Simulation summary

BiGaS3 (P2_1/m) by PBE0@PBE → calculated minimum direct band gap 3.063 eV
Cs2Sn2Cl3Br3 (P-4m2) by PBE → volume per atom 38.2 Å3/atom
LaScGeI2, 2D sheet, lattice parameters set to LaYGeI2 values by PBEsol → electron effective mass 0.33 mₑ
SrCo2As2 (I4/mmm) by PBEsol → volume per atom 17.6 Å3/atom